Calculated properties

r2SCAN meta-GGA run on an O vacancy in amorphous InGaZnO4 (cooled at 270 K/ps), mean over O sites bonded to 2 In + 1 Zn (remark: a learned potential made the glass; not checked against measurements) finished: ΔE relative to the O-site average, q = +2 = -0.06 eV